First-principles data

## (11-20) Ni₂PtCo₂ surface in R3m, 5.1 Å thick film
EAM (force field) results
surface energy γ: 2.3 J m⁻²

## (11-20) ordered Ga₀.₅Al₀.₅N surface in P3m1, 9.4 Å thick film
RPBE results
remark: doubtful: it includes the strain energy of another functional's geometry
surface energy γ: 1.8 J m⁻²

## Al4GeO8 in C2/m, (001) surface, 22.7 Å film
PBE results
remark: doubtful: it includes the strain energy of another functional's geometry
surface energy γ: 1.4 J m⁻²

## (11-20) magnesium silicon nitride surface in P3m1, 6.2 Å thick film
SevenNet-0+D3(BJ) (machine-learned potential) results
surface energy γ: 1.4 J m⁻²

## trigonal Te in P3121, (0001) surface, 8.0 Å film
r²SCAN+rVV10 results
remark: doubtful: it includes the strain energy of another functional's geometry
surface energy γ: 0.8 J m⁻²

## (010) titanium monosilicide surface in Cmmm, 10.3 Å thick film
PBEsol results
surface energy γ: 1.4 J m⁻²

## Co3Cu2 in Immm, (001) surface, 18.2 Å film
LDA results
surface energy γ: 3.3 J m⁻²

## Co2NiSi6 in Immm, (100) surface, 3.8 Å film
PBE results
surface energy γ: 1.5 J m⁻²